{"formula": "monoclinic ZrO2", "sg": "P21/c", "case": "Mg on Zr's site next to a vacancy of O, charge 0, on the O site with 3 Zr at 2.05 to 2.16 Å, atom: Zr with 6 O at 2.04 to 2.23 Å, 2.3 Å from the defect", "xc": "PBEsol ΔSCF on r2SCAN geometries", "remark": "such values missed their lab check, which had only other elements", "Zr 3d BE shift vs. pristine crystal [eV]": 0.21}
{"formula": "HfZrO4", "sg": "Pc", "case": "vacancy of O, polar orthorhombic phase, Hf and Zr in alternate (001) planes, charge -2, on the O site with 2 Hf at 2.13 to 2.25 Å and 2 Zr at 2.13 to 2.26 Å, atom: Zr with 6 O at 2.09 to 2.51 Å, 2.0 Å from the defect", "xc": "r2SCAN ΔSCF", "remark": "such values missed their lab check, which had only other elements; less sure, as charge may have moved towards the hole", "Zr 3d BE shift vs. pristine crystal [eV]": -2.69, "final-state relaxation contribution to the Zr 3d BE shift from the perfect-lattice value [eV]": -1.02}
{"formula": "bilayer of a-Hf0.5Zr0.5O2 on top of a-SiO2", "case": "Zr atom (bonded to 8 O at 2.05 to 2.48 Å; 2.1 Å into the amorphous Hf0.5Zr0.5O2 from the interface) in a stack", "xc": "PBEsol ΔSCF on HSE06 geometries", "remark": "atoms' shifts narrowly missed their lab check; one small model of the interface", "Zr 3d BE shift (reference: mean peak position inside the amorphous Hf0.5Zr0.5O2 film) [eV]": 0.35, "initial-state contribution to the Zr 3d core-level shift relative to the mean line inside the amorphous Hf0.5Zr0.5O2 [eV]": 0.37, "core-hole screening contribution to the Zr 3d shift with respect to the average line in the interior of the amorphous Hf0.5Zr0.5O2 [eV]": -0.02}
{"formula": "bilayer of a-ZrO2 on top of a-Al2O3", "case": "Zr atom (bonded to 5 O at 1.99 to 2.32 Å; 2.3 Å from the defect's centre; 2.0 Å into the amorphous ZrO2 from the interface) at an O vacancy (charge +2; 3.1 Å into the amorphous ZrO2 from the interface) in a stack", "xc": "PBEsol ΔSCF on HSE06 geometries", "remark": "atoms' shifts narrowly missed their lab check; one small model of the interface; includes a wider rearrangement of the stack", "zirconium 3d binding energy minus its average over the interior of the amorphous ZrO2 lacking the defect [eV]": 0.83, "Zr 3d initial-state shift with respect to the average binding energy in the interior of the amorphous ZrO2 without the defect [eV]": 0.76, "final-state term in ΔEB(Zr 3d), taking the interior mean of the defect-free amorphous ZrO2 as zero [eV]": 0.07}